Task: estimate the r2SCAN+rVV10 with HSE06 band edges result for LaCuOSe(100) deposited on Bi₂O₂Se(103).
Answer: hole barrier from the film into the substrate 1.03 eV and electron barrier from the substrate into the film 2.71 eV